First-principles data

Calculations on a nanosheet of monoclinic Se₂Te in C2/m (1 monolayer) with rVV10 yield a cleavage energy of 0.46 J/m².

With r2SCAN meta-GGA, we obtain for the (010) surface of CuAl2Se3I in Cm (3.9 Å film) a surface formation energy of 0.38 J/m².

Calculations on an As substitutional on Te (next to 3 Ba, 2 Ca and 1 Sr) in monoclinic Ba₂CaSrTe₄ in P2/m (doped with 12.5% arsenic) with DFT (PBEsol) (remark: doubtful: the moment doesn't fit the electron count, so bands are partly filled on this k-mesh) yield a total magnetization of the cell of 0.772 μ_B and a largest on-site spin moment of 0.382 μ_B.

With HSE06+D3, we obtain for a nanosheet of monoclinic GaRhSe₃ in P2₁/m (thickness of 3 layers) a computed electronic band gap of 1.64 eV.

Calculations on tetragonal CaCuNa₂S₄Y in P4̄2m with B3LYP (remark: doubtful: it includes the strain energy of another functional's geometry) yield a mixing enthalpy with respect to P4̄3m Na₃CaYS₄ and P4̄3m Cu₃CaYS₄ of -10.14 meV per atom.

With HSE12s, we obtain for the (110) surface of La2CoPtGe4 in Amm2 (4.6 Å film) a N(E) within ~0.2 eV of EF of 0.447 states/eV per atom.

With PET-OMat-S (machine-learned potential), we obtain for Mg2In7 in P-31m (remark: without LO-TO splitting) a highest phonon wavenumber at q = 0 (without LO–TO splitting) of 189 cm⁻¹.

With MS-PBEl, we obtain for orthorhombic B₂TiW (010) in Pmc2₁ (t_film = 9.0 Å) a WF of 4.35 eV.

Calculations on the (101) surface of Zr4TiZn5 in P4/mmm (12.7 Å film) with DFT (PBEsol) yield a WF of 4.00 eV.

Calculations on orthorhombic O₂Se₆SiSn₃ in C222 with HSE06 hybrid DFT (remark: doubtful: it includes the strain energy of another functional's geometry) yield an enthalpy of formation of -0.41 eV per atom.

Calculations on a Si substitutional on Ga (site 6 of 8) in rhombohedral AsGa₄P₃ in R3m (sublattice concentration 1/24) with mBEEF (remark: doubtful: it includes the strain energy of another functional's geometry) yield a substitution energy E_sub of 1.77 eV.

With HSEsol, we obtain for triclinic As₂Ga₂InSb in P1 an average volume per atom of 25.8 A^3/atom.

With DFT (PBEsol), we obtain for a neutral Rh monovacancy in trigonal AuRh₂Y₃Zn₃ in P31m (cell size N_atoms = 27) a N(E) within ~0.4 eV of EF of 0.617 states/eV per atom.

Calculations on Ge substituting for Ga (site 2 of 2) in BaGa4O7 in Pmn21 (1 in 16) with DFT (PBEsol) yield a substitution energy E_sub of 1.85 eV.

Calculations on PbGe2F6 in C2/m with r2SCAN meta-GGA yield a hole eff. mass (directional harmonic avg.) of 1.422 m0.

With DFT (PBEsol), we obtain for cubic CoInNiZr in F4̄3m a computed electronic band gap of 0.00 eV.

With rMS-RPBEl, we obtain for tetragonal GeMgN₂ (110) in I4̄2d (t_film = 6.6 Å) (remark: doubtful: it includes the strain energy of another functional's geometry) a surface formation energy of 1.66 J/m².

Calculations on a Sn substitutional on Ga in tetragonal Ca₂GaInN₂ in P4mm (sublattice concentration 1/4) with r2SCAN meta-GGA (remark: doubtful) yield a N(E) within ~0.4 eV of EF of 0.101 states/eV per atom.

With r2SCAN meta-GGA, we obtain for a Ge substitutional on Sb (site 5 of 5) in monoclinic As₂Ga₇Sb₅ in Cm (sublattice concentration 1/15) a lattice parameter along the a axis of 7.334 Å, a unit-cell parameter b of 4.232 Å, a lattice parameter c of 24.28 Å, a mean dopant–neighbour distance over the 4 closest atoms of 2.444 Å and an atomic volume change ΔΩ/Ω0 of -1.223 %.

Calculations on Si substituting for N in In4NP3 in Pmm2 (1 in 4) with HSE06 hybrid DFT (remark: doubtful: it includes the strain energy of another functional's geometry) yield a substitution energy E_sub of 0.72 eV.

With DFT (PBEsol), we obtain for a neutral native N interstitial in orthorhombic H₂KN in P2₁2₁2 (cell size N_atoms = 32) (remark: doubtful: the result may have an error that comes from the set-up or the analysis) a largest on-site spin moment of 0.162 μ_B.

With vdW-DF-cx, we obtain for FrCs2NbO4 in I-42m an enthalpy of formation of -2.21 eV per atom.

With r2SCAN meta-GGA, we obtain for a neutral Zn monovacancy (next to 3 Pd and 9 Zn) in hexagonal PdZn₅ in P6̄2m (cell size N_atoms = 36) an average nearest-neighbor outward relaxation at the defect site of -0.051 Å and a largest displacement of a host atom of 0.092 Å.

Calculations on hexagonal KPZn (112̄0) in P6₃/mmc (t_film = 6.1 Å) with r2SCAN meta-GGA yield a surface formation energy of 0.62 J/m².